cubic Pb7SnTe8 [Fm-3m, no. 225] was studied in r2SCAN+rVV10 and r2SCAN, where its Froehlich coupling parameter of the electron polaron equals 0.458, its electron-polaron binding energy Eb equals 6.5 meV, its electron polaron effective mass equals 0.16 m_e, its Fröhlich α (holes) equals 0.318, its h⁺ polaron binding energy equals 4.5 meV and its polaron effective mass mp* (holes) equals 0.076 m_e.